Relaxed structures from a DFT study of amorphous Ti48W12N40; melt-quenched

They can include metastable forms, forms that only their symmetry keeps from distorting, and reference structures, such as a clean host or a free molecule. Many lattices were held, and may come from another functional. Learned potentials proposed many of the starting structures, and made any amorphous part.

A cell of the glass (56 N, 67 Ti and 17 W atoms), relaxed in PBEsol with its volume free:
140
Lattice="11.7455 0 0 0 11.7455 0 0 0 11.7455" pbc="T T T"
N 3.084 8.749 0.029
W 2.983 2.331 0.175
Ti 3.933 6.894 0.168
N 0.079 9.016 0.236
N 6.67 0.58 0.345
Ti 8.619 1.24 0.406
Ti 4.584 11.66 0.444
Ti 9.565 3.894 0.48
N 9.905 5.957 0.464
W 1.408 7.522 0.531
Ti 5.716 4.895 0.671
W 2.433 4.88 0.817
Ti 10.188 7.969 0.81
N 0.297 11.428 0.812
Ti 7.485 10.466 1.08
N 9.312 11.35 1.138
N 8.09 8.339 1.204
N 10.243 2.243 1.364
N 5.999 3.075 1.375
N 5.394 9.858 1.364
Ti 0.394 3.018 1.573
Ti 1.896 0.48 1.72
N 3.939 1.21 1.841
Ti 8.394 6.11 1.751
Ti 6.177 7.909 1.768
Ti 10.831 0.563 2.09
Ti 3.451 9.377 2.09
Ti 11.53 5.817 2.173
Ti 0.513 9.745 2.215
Ti 6.334 1.341 2.295
N 8.778 4.239 2.315
N 6.459 5.932 2.351
Ti 4.252 3.128 2.469
N 10.421 9.205 2.558
Ti 6.878 4.017 2.928
W 4.398 5.917 2.872
N 0.785 1.614 2.998
N 9.843 6.822 2.964
W 2.07 7.058 3.009
Ti 9.072 2.438 3.078
Ti 8.598 8.536 3.131
N 2.01 10.75 3.131
N 11.665 4.256 3.343
Ti 6.042 10.244 3.282
Ti 2.212 4.278 3.547
N 8.034 10.543 3.53
Ti 3.664 0.216 3.727
N 6.726 8.3 3.898
N 7.287 2.264 3.974
W 11.271 7.878 4.019
N 5.698 0.26 4.08
W 9.686 5.056 4.068
W 10.027 10.535 4.062
N 10.121 0.849 4.198
N 4.129 9.981 4.151
N 3.804 2.704 4.335
Ti 0.699 0.136 4.448
Ti 6.887 6.312 4.384
Ti 11.449 2.657 4.451
Ti 4.926 8.272 4.713
Ti 2.194 9.314 4.688
Ti 7.713 0.367 4.776
N 4.984 6.269 4.943
N 1.248 7.346 5.003
Ti 5.628 1.974 5.116
N 9.714 8.792 5.109
Ti 0.506 5.352 5.168
N 2.535 0.534 5.28
Ti 7.677 3.758 5.403
Ti 4.612 4.363 5.399
N 2.499 4.594 5.546
Ti 3.044 6.483 5.465
Ti 2.243 2.473 5.606
Ti 7.628 9.046 5.633
N 8.683 5.452 5.796
Ti 5.247 10.972 5.952
N 0.333 3.454 6.243
Ti 9.864 7.156 6.254
Ti 9.982 0.549 6.43
N 5.614 9.022 6.422
Ti 11.323 9.752 6.385
N 6.083 3.39 6.499
N 0.132 0.027 6.644
N 6.48 0.687 6.667
N 1.714 9.498 6.682
Ti 10.181 4.109 6.806
Ti 2.067 11.438 6.911
N 8.167 7.8 7.127
W 1.361 7.543 7.25
Ti 3.726 9.13 7.29
Ti 7.78 2.138 7.408
Ti 1.789 4.528 7.466
Ti 0.279 1.942 7.592
N 3.996 11.119 7.573
N 9.949 2.194 7.732
Ti 7.955 5.835 7.689
N 9.768 10.708 7.74
W 7.756 11.123 7.659
N 11.117 8.017 7.777
N 5.983 6.109 8
Ti 6.402 8.248 8.038
Ti 5.627 3.967 8.272
W 3.973 6.401 8.253
Ti 5.26 0.7 8.415
W 11.172 6.028 8.487
Ti 9.282 8.855 8.526
Ti 2.812 2.183 8.678
N 9.344 4.803 8.673
Ti 11.731 11.03 8.727
N 1.521 0.652 8.765
N 4.625 8.284 8.976
N 7.451 9.631 9.167
Ti 9.313 0.976 9.302
N 4.636 2.426 9.298
Ti 10.45 3.401 9.493
N 1.311 9.805 9.54
Ti 3.105 11.187 9.5
W 2.772 8.461 9.717
W 1.894 6.081 9.779
Ti 11.625 8.268 9.933
W 7.858 3.92 9.963
Ti 6.22 6.218 10.027
W 1.245 3.619 10.132
N 4.989 11.205 10.143
N 10.777 0.154 10.189
Ti 3.89 4.276 10.244
Ti 9.219 6.214 10.327
Ti 6.922 11.209 10.274
N 5.952 4.286 10.442
N 9.678 8.448 10.544
Ti 0.792 1.007 10.706
N 9.171 2.505 10.686
Ti 7.718 8.514 10.943
Ti 4.999 9.271 11.113
Ti 5.842 2.342 11.206
W 11.697 5.488 11.33
N 2.623 0.298 11.404
N 5.881 7.461 11.497
Ti 1.678 10.2 11.533
Ti 10.484 10.553 11.543

A cell of the glass (56 N, 67 Ti and 17 W atoms), relaxed in PBEsol with its volume free:
140
Lattice="11.7712 0 0 0 11.7712 0 0 0 11.7712" pbc="T T T"
N 11.58 4.508 0.26
N 4.901 5.202 0.383
N 0.89 8.107 0.429
W 9.558 4.587 0.547
Ti 4.806 7.219 0.543
N 5.811 11.012 0.484
N 1.129 2.138 0.62
Ti 7.513 2.771 0.809
Ti 3.826 10.504 0.78
W 0.49 6.189 1.117
Ti 5.349 0.944 1.294
N 3.183 0.499 1.377
N 9.606 2.806 1.373
Ti 9.267 10.022 1.432
Ti 0.893 0.268 1.539
N 7.476 0.926 1.488
Ti 3.054 5.383 1.465
N 5.239 2.86 1.585
N 7.806 4.802 1.643
Ti 2.484 8.364 1.633
Ti 2.97 2.452 1.728
Ti 11.601 3.091 1.873
Ti 5.854 4.645 2.032
Ti 7.309 7.785 1.964
N 9.339 8.128 1.976
W 11.41 8.574 1.98
Ti 9.247 1.157 2.414
N 3.818 7.037 2.452
Ti 6.951 10.947 2.603
N 3.345 9.867 2.687
Ti 9.47 6.275 2.76
N 11.313 1.266 2.907
N 9.063 10.959 3.14
N 5.48 0.543 3.252
Ti 4.762 8.596 3.328
Ti 3.427 0.026 3.372
N 6.948 8.871 3.506
Ti 5.153 2.588 3.648
Ti 8.063 3.792 3.687
N 9.935 4.444 3.68
Ti 11.743 5.332 3.739
N 3.211 2.182 3.789
W 2.161 6.817 3.823
W 2.495 4.153 3.857
N 11.349 9.288 3.904
Ti 11.167 11.27 3.871
N 0.578 3.517 4.048
N 6.163 4.609 3.989
Ti 4.636 5.909 4.009
Ti 9.084 9.018 3.953
Ti 1.711 9.545 4.039
Ti 1.266 1.676 4.06
N 1.483 11.474 4.101
N 8.567 1.85 4.186
Ti 7.218 6.681 4.436
Ti 10.529 2.648 4.474
N 9.253 7.142 4.72
N 5.454 7.489 5.034
Ti 8.699 11.654 4.968
Ti 11.405 7.735 5.149
Ti 5.79 0.321 5.178
Ti 6.584 9.319 5.368
Ti 9.565 5.317 5.478
N 1.641 7.979 5.456
N 5.622 2.22 5.688
N 7.974 4.036 5.718
N 11.589 5.73 5.673
Ti 3.377 2.233 5.891
W 3.68 7.913 5.899
N 8.501 9.788 5.923
Ti 6.034 4.137 5.951
Ti 7.867 2.016 6.128
Ti 0.672 3.895 6.144
W 1.737 0.088 6.199
Ti 3.275 5.177 6.324
Ti 3.8 10.485 6.421
N 10.48 3.204 6.491
Ti 8.834 7.839 6.635
N 5.74 10.737 6.628
Ti 11.045 1.164 6.77
N 9.16 0.483 6.934
W 6.156 6.813 6.949
N 0.153 10.951 6.899
N 11.007 8.288 7.137
Ti 1.38 9.163 7.095
Ti 10.151 10.201 7.128
N 2.434 3.533 7.234
N 9.357 5.943 7.362
Ti 7.417 11.355 7.424
N 4.913 5.066 7.473
Ti 11.301 6.291 7.51
Ti 8.551 4.097 7.622
N 3.433 8.821 7.773
Ti 5.582 9.19 7.913
N 7.411 7.919 8.239
Ti 4.209 3.148 8.333
Ti 3.84 6.802 8.3
W 11.014 3.379 8.533
W 3.279 0.28 8.639
W 1.608 2.174 8.605
W 1.706 4.931 8.693
N 11.395 1.414 8.805
Ti 0.335 11.35 8.938
Ti 9.361 0.78 9.02
W 6.29 4.725 8.967
N 4.876 1.357 9.116
Ti 8.555 6.338 9.103
N 0.753 6.73 9.117
N 10.195 10.347 9.098
Ti 6.708 1.941 9.33
Ti 11.301 8.414 9.264
Ti 8.127 9.638 9.336
N 7.461 11.742 9.431
N 2.914 3.499 9.816
Ti 6.12 7.416 9.848
Ti 3.68 9.121 9.788
N 5.9 9.454 9.873
N 10.02 7.242 10.041
W 8.798 3.684 10.129
Ti 5.405 11.414 10.219
Ti 11.2 5.522 10.327
Ti 3.973 5.259 10.406
N 4.045 7.237 10.352
N 3.304 10.95 10.525
N 6.794 3.483 10.654
W 1.948 7.038 10.706
Ti 11.402 1.62 10.897
N 9.684 0.761 11.035
W 10.585 10.624 11.104
Ti 2.39 0.854 11.216
W 1.454 9.77 11.174
N 0.607 11.641 11.155
Ti 1.571 3.8 11.314
N 8.571 9.786 11.313
Ti 7.926 0.022 11.44
Ti 4.842 3.165 11.362
Ti 6.941 5.394 11.559
Ti 9.068 7.724 11.663
Ti 6.615 9.358 11.742
N 6.891 7.373 11.766

A cell of the glass (56 N, 67 Ti and 17 W atoms), relaxed in PBEsol with its volume free:
140
Lattice="11.8291 0 0 0 11.8291 0 0 0 11.8291" pbc="T T T"
Ti 3.121 9.34 0.045
Ti 4.536 0.967 0.082
N 2.466 1.338 0.234
N 6.809 6.347 0.308
N 9.401 7.537 0.338
N 3.713 7.396 0.382
Ti 9.22 0.643 0.461
W 0.33 1.361 0.55
W 0.224 8.803 0.815
Ti 0.716 4.182 1.038
W 9.34 9.643 1.096
N 10.603 4.308 1.194
Ti 2.01 6.674 1.177
W 7.414 4.703 1.486
Ti 10.191 6.163 1.537
N 3.377 10.581 1.531
Ti 4.914 3.214 1.621
Ti 5.151 6.383 1.634
N 5.772 8.29 1.614
W 7.765 7.534 1.677
W 6.819 9.996 1.72
Ti 6.797 1.167 2.012
W 11.541 11.079 1.957
Ti 2.511 0.578 2.08
N 4.62 1.208 2.128
N 0.066 7.248 2.05
N 0.669 2.484 2.173
N 8.805 1.563 2.307
N 1.736 5.12 2.433
Ti 10.451 2.779 2.477
N 6.617 3.165 2.668
W 1.804 9.886 2.725
N 8.625 5.977 2.781
Ti 4.705 11.08 3.016
N 6.888 11.345 3.239
Ti 10.668 8.457 3.316
Ti 1.884 3.37 3.41
N 3.917 3.728 3.376
Ti 4.755 8.289 3.391
Ti 9.037 11.654 3.393
Ti 3.239 5.633 3.648
Ti 0.469 6.115 3.702
N 5.096 6.249 3.778
Ti 0.308 1.106 3.893
N 2.311 1.304 3.975
Ti 4.244 1.825 4.035
Ti 8.098 2.74 3.976
Ti 5.699 4.351 4.058
Ti 7.077 6.581 4.093
Ti 7.489 9.459 4.054
N 3.53 9.712 4.166
N 9.861 3.371 4.439
N 9.456 9.873 4.488
Ti 9.436 5.458 4.617
N 10.829 7.078 4.745
Ti 11.541 10.369 4.836
N 7.512 4.548 4.93
N 5.988 8.261 4.931
N 1.836 6.579 5.026
Ti 2.516 11.264 5.012
Ti 6.524 0.262 5.068
N 8.333 1.139 5.205
W 11.647 3.769 5.162
Ti 2.188 8.485 5.24
N 5.534 1.993 5.556
Ti 2.018 1.922 5.841
N 8.402 6.81 5.793
Ti 4.701 6.81 5.888
Ti 9.71 8.37 5.884
Ti 4.749 9.631 5.869
N 0.034 1.862 5.992
W 2.182 4.85 6.03
Ti 8.933 11.124 6.119
Ti 9.84 1.986 6.233
N 1.249 10.079 6.182
Ti 0.042 6.344 6.401
Ti 7.131 8.147 6.496
Ti 4.476 3.317 6.645
Ti 7.336 5.345 6.748
N 10.687 10.196 6.671
N 3.507 8.261 6.82
N 2.507 0.323 6.907
Ti 7.036 2.2 6.936
Ti 4.639 0.45 7.036
Ti 0.125 0.128 7.117
N 2.537 3.119 7.209
N 6.818 0.278 7.345
N 6.015 6.841 7.402
N 8.403 9.381 7.379
Ti 0.149 8.925 7.467
N 9.892 0.451 7.604
N 8.744 3.024 7.606
Ti 0.491 3.199 7.624
Ti 2.62 10.251 7.681
N 6.086 3.795 7.754
N 4.666 10.354 7.819
W 2.323 7.035 7.986
Ti 6.721 10.285 8.069
Ti 10.017 4.367 8.327
Ti 5.076 5.42 8.412
N 0.373 6.943 8.401
Ti 9.755 10.413 8.41
Ti 2.483 1.495 8.56
W 2.763 4.458 8.624
N 8.511 5.714 8.568
Ti 4.674 8.369 8.622
Ti 10.219 6.978 8.84
Ti 9.262 1.63 9.029
Ti 7.14 7.113 9.101
N 0.704 0.152 9.213
Ti 7.52 3.917 9.176
Ti 5.018 2.687 9.339
N 10.944 9.105 9.323
W 6.635 0.72 9.448
N 1.4 3.246 9.544
W 4.455 11.179 9.691
W 11.823 1.914 9.932
Ti 0.55 5.347 9.877
N 5.256 6.729 9.916
W 0.85 8.285 10.009
N 7.282 8.854 9.987
N 10.447 5.341 10.186
Ti 3.274 6.404 10.572
Ti 9.262 8.656 10.562
N 4.71 9.479 10.551
Ti 11.333 10.775 10.71
Ti 2.031 11.731 10.739
Ti 8.629 6.01 10.907
Ti 7.318 10.538 10.98
Ti 2.684 3.169 11.113
Ti 5.759 4.991 11.062
N 9.31 10.702 11.059
N 1.308 9.896 11.18
Ti 9.89 3.645 11.267
N 7.877 4.228 11.259
W 6.881 2.532 11.406
N 4.818 3.006 11.395
Ti 5.656 8.023 11.388
N 1.855 5.22 11.55
N 7.015 0.593 11.702
